First-principles data

Within RPBE, the symmetric Σ17 (530)[001] tilt boundary in bcc Mo with Sn atoms at the interface (1.15 at/nm² of solute) (remark: the same calculation in r2SCAN missed its lab check) is found to have a segregation energy from its most stable site in bulk Mo (negative if bound) (most stable site) of -0.78 eV.